Computed values

When the transition state for conversion of GeCl3NH2 and NH3 into GeCl2(NH2)2 and HCl by homogeneous vapor-phase protonolysis (via the spin-singlet route) is calculated with ωB97X-D3(BJ), the d(Ge–Cl) of the breaking bond is 3.18 angstrom, the Mayer bond order of the breaking Ge–Cl bond is 0.20, the d(H–N) of the breaking bond is 1.14 angstrom, the Mayer bond order of the breaking H–N bond is 0.64, the Ge-N distance (forming bond) is 1.91 angstrom and the Mayer bond index for the forming Ge-N bond is 0.84.
We ran ωB97X-D3(BJ) on the reaction of GeCl4 with (CH3)2NNH2 to form GeCl3NHN(CH3)2 and HCl in the gas phase and found that its length of the reacting Ge–Cl bond in the first reactant is 2.11 angstrom, its Mayer bond order of the reacting Ge-Cl bond in the first reactant is 1.12, its Hirshfeld partial charge on the Ge atom of the first reactant is 0.42 e, its reacting H-N bond distance in reactant 2 is 1.01 angstrom and its MBO of the reacting H–N bond in reactant 2 is 0.99.